Calculated properties

hexagonal Ta2N in #162, -2.4% axial strain in the [1-100] direction; HSE12; computed band-gap energy 0.0 eV [experimental value: unstrained Ta2N (phase not stated): band gap = 0 eV (metallic, no gap)]
monoclinic C2H4O2SSe in #7, 3 GPa; r2SCAN+D3(BJ); computed band-gap energy 3.1 eV
Pb2SnTi3O9 in P4/mmm; r2SCAN+rVV10; computed smallest direct gap 1.611 eV
SrPtCu4 in P-6m2; DFT (PBEsol); enthalpy of formation -0.2 eV/atom
Ta5Se4 in I4/m; HSE12s; mean density of states in a window of roughly ±0.2 eV centred on EF 0.382 states/eV per atom
tetragonal WCo2Ni in #123, -1.2% axial strain in the [001] direction; BLYP; mean Fermi speed 2.381 10⁵ m/s
V2WFe in Fm-3m; DFT (PBEsol); cell volume per atom 13 A^3/atom
PbZn2SeTe2 in P3m1; SevenNet-0 (machine-learned potential); single-crystal elastic constant C44 4.18 GPa; Hill-averaged Poisson ratio 0.386; longitudinal sound speed in the polycrystalline material 2.845 km s⁻¹; transverse elastic wave velocity in the polycrystal 1.224 km s⁻¹; elastic Debye temperature θD 129.9 K